Computed values

crystal, system, method, density of states within about 0.4 eV of the Fermi level [states/eV per atom]
A15 Ti3Ir, "Fe(Ir) defect, 1 out of 8", PBEsol, 1.378